First-principles data

- AuInS2 (I-42m), 197Au Mössbauer spectrum: r2SCAN+rVV10 quadrupole splitting (Au) -6.01 mm/s, field gradient Vzz (Au) -54.6 ×10²¹ V/m², field gradient's asymmetry (Au) 0.49
- Ce2GeBr2 (R-3m): r2SCAN+rVV10 volume 32.3 Å³ per atom
- AgC12N2H8Cl (C2): GW (G₀W₀@r2SCAN) calculated least direct gap 3.81 eV, calculated band gap with spin-orbit coupling 3.74 eV, calculated least direct gap with spin-orbit coupling 3.79 eV
- honeycomb lithium iridate: BEEF-vdW net magnetic moment 0.00 μB per atom
- V2Ni3Ru (Cmmm): r2SCAN + spin-orbit coupling orbital moments (spins along b, Ru) 0.013 μB, orbital moments (spins along c, Ru) 0.011 μB
- Hf3IrPd2Al3 (P-62m): r2SCAN field gradient's asymmetry (Hf) 0.39, field gradient Vzz (Ir) 12.3 ×10²¹ V/m², field gradient's asymmetry (Ir) 0.00
- BiRuO5 (P1): r2SCAN+rVV10 shifted to the HSE06 gap direct absorption at 589 nm 24 per μm
- Mg2ZnS3 (Cc): r2SCAN rms displacement at 298 K (S, a) 0.100 Å, rms displacement at 298 K (S, b) 0.099 Å, rms displacement at 298 K (S, c) 0.100 Å
- P-3m1 La2O3(0001) on P4/nmm PbClF(001): r2SCAN+rVV10 with HSE06 band edges (remark: this method missed its lab check) conduction offset (film less substrate) 1.77 eV
- Y3Au2Sn4 (C2/m): r2SCAN field gradient Vzz (Au) 17.9 ×10²¹ V/m², field gradient's asymmetry (Au) 0.31, quadrupole coupling size (Au) 237 MHz, highest NQR line (Au) 120 MHz
- Bi3ScS6 (R-3): HSE06 + spin-orbit coupling undoped Seebeck coefficient (900 K) 141 μV/K
- LaBiCu2O2S2 (P4mm), Mn-on-Cu substitution (Mn_Cu), at the defect's most favorable μ limit: r2SCAN with HSE06 band edges (remark: further charges may be stable) formation energy with Fermi level at valence band top (charge +1) 0.16 eV